DFT results

hexagonal Y3PtZn3Ge2 (space group P-62m, hexagonal)
functional: DFT (r2SCAN)
Im ε_inter at ħω = 3 eV: 17
Im ε_inter at ħω = 5 eV: 8.9

MnRh2Al3 (space group P4/mmm)
functional: DFT (r2SCAN)
Im ε_inter at ħω = 3 eV: 10
Im ε_inter at ħω = 5 eV: 6.1